Calculated properties

- tetragonal Hg₂OTe (I4̄2d, tetragonal): DFT-PBEsol GH 7.38 GPa, VRH Young's modulus 21.32 GPa, elastic tensor component C11 68.65 GPa, elastic tensor component C12 56.44 GPa, elastic tensor component C13 61.07 GPa, elastic tensor component C33 73.71 GPa